DFT results

r2SCAN gives the (103) surface plane of tetragonal Al$_7$Ba$_2$Si in P4mm, No. 99 a surface energy of 0.81 J/m2.
r²SCAN+rVV10 gives the Cu₂BaGeTe₄ (010) surface in Ama2 a surface energy of 0.47 J/m2.